WC gives BaSrMgGa2As4 (Cm) (remark: doubtful: it includes the strain energy of another functional's geometry) an energy of mixing from Sr2MgGa2As4 and Ba2MgGa2As4 in the C2/m structure of 3.725 meV/atom.